Simulation summary

crystal	symmetry	system	theory	remark	result	expt.
TiTa3Co8	P-4m2	-3% biaxial strain in the (001) plane	GGA-PBEsol	-	cell volume per atom 11.7 A^3/atom	-
MnFe3	P4/mmm	-	PW91	-	net magnetic moment μ 1.77 μB/atom	-
W2MoSi6	C222	sheared by +1.5% between the [001] and [010] axes	GGA-PBEsol	-	calculated band-gap energy 0.00 eV	-
CdHgS2	R3m	-	r2SCAN meta-GGA	-	cell volume per atom 25.7 A^3/atom	-
GaAlNP	P3m1	-	GGA-PBEsol	-	cell volume per atom 15.0 A^3/atom	-
In5YN6	P31m	-	r2SCAN meta-GGA	doubtful	hole effective mass (harmonic mean over directions) 0.402 m0	-
In3Ga2Al3N8	Pm	-	SCAN	-	cell volume per atom 12.4 A^3/atom	-
SnSi4C5	I-4m2	-	r2SCAN meta-GGA	doubtful	hole effective mass (harmonic mean over directions) 0.508 m0	-
Sr3TiMoO7	I4mm	-	GGA-PBE	-	a-axis lattice constant 3.941 Å; c lattice constant 20.81 Å; volumetric mass density 5.330 g/cm^3; nearest-neighbor distance averaged over all atoms 2.131 Å	-
cubic K2SiF6	Fm-3m	-1.5% uniaxial strain along [111]	r2SCAN meta-GGA	-	lowest ω_opt(Γ) (< 0 if imaginary) 63.17 cm^-1; mean electronic dielectric constant ε∞ 1.867; orientationally averaged refractive index in the long-wavelength limit 1.367; signed birefringence (nε − nω) 0.000	unstrained K2SiF6 (I1_1 type, Fm-3m): refractive index = 1.3391 (at 589 nm)
Ta4SeTe	-	two-dimensional (2D) nanosheet	GGA-PBEsol	-	near-Fermi-level density of states (DOS, window half-width ≈ 0.2 eV) 0.729 states/eV per atom	-
As2SeTe2	R3m	-	PET-OMat-S+D3(BJ) (machine-learned potential)	-	cell volume per atom 25.5 A^3/atom	-
chalcopyrite AgGaSe2	I-42d	-3.6% biaxial strain in the (001) plane	GGA-PBEsol	-	elastic strain energy 12.07 meV per atom; direction-averaged in-plane stress σip (positive for tension) -2.271 GPa	-
Bi2CoAlO6	R3	-	GGA-PBEsol	-	hole effective mass (harmonic mean over directions) 1.858 m0	-
Sn2Ge3Te5	C2/m	-	GGA-PBE	-	formation energy -0.16 eV atom⁻¹	-
Sc3InYN5	R3m	-	SevenNet-0 (machine-learned potential)	-	lowest ω_opt(Γ) (< 0 if imaginary) 81.67 cm^-1	-
AlNiCu	P3m1	-	SevenNet-0 (machine-learned potential)	without LO-TO splitting	ω_max(Γ) 406 cm^-1	-
CaSnPb2	P4/mmm	-	PBEsol+D3(BJ)	doubtful	average band velocity magnitude at EF 5.483 10⁵ m/s	-
lanthanum yttrium oxide	P-3m1	+3% (0001) biaxial strain	rVV10	-	conduction-band effective mass 1.02 m0	-
sinoite (disilicon dinitride oxide)	-	uniaxial [100] strain of +2%, laterally clamped	GGA-PBE	-	calculated band-gap energy 4.68 eV	-
Hf2ZrSnO8	R3m	-	GGA-PBE	-	cell volume per atom 11.2 A^3/atom	-
WMo3S8	Pmm2	+1.6% biaxial strain in the (001) plane	PBE+D3(BJ)	-	longest center-to-vertex distance in the Mo coordination polyhedron 2.411 Å; lattice strain perpendicular to the (001) planes -0.435 %	-
WMoTe4	P-6m2	-	HSE06 hybrid DFT	-	calculated band-gap energy 1.16 eV	-
Hg4As2S	P4/mmm	-	GGA-PBE	-	cell volume per atom 25.7 A^3/atom	-